Calculations on CrFeN2 (P3m1) with DFT (LDA) yield an electronic DOS in a window of about ±0.4 eV centered on the Fermi energy of 0.839 states/eV per atom, a spin polarization P close to the Fermi level of 3.41 % and a maximum site-projected spin moment of 1.175 Bohr magnetons.